Compound & System & Theory & Remark & Result \\
\hline
hydroxylated alpha-phase Al$_2$O$_3$ (0001) with 15.3 × 10¹⁴ bridging OH groups per cm² & Cl atom (no bond to the surface; accepting 3 H bonds from O) of reacted HCl (split into Cl (with no bond to the surface) and H (on O)), coverage 0.73 × 10¹⁴ cm⁻² & r²SCAN ΔSCF on r²SCAN+rVV10 geometries & not checked against measurements; other products may be lower & core-level Cl 2p3/2 binding-energy shift (relative to Cl bonded to H in gaseous HCl) -5.55 eV; initial-state part of the Cl 2p3/2 shift (relative to Cl bonded to H in gaseous HCl) -3.45 eV; final-state (screening) part of the Cl 2p3/2 shift (relative to Cl bonded to H in gaseous HCl) -2.10 eV \\
one Cu dopant at a first-layer Nb lattice site of the Nb(110) slab & - & r²SCAN+rVV10 on rescaled rev-vdW-DF2 geometries & the same calculation in rev-vdW-DF2 missed its lab check on pure metals & substitution energy (Cu taken from solid Cu, Nb returned to solid Nb) 0.07 eV; segregation energy (from the like site 4.6 Å deep, negative if this site is favored) -0.34 eV \\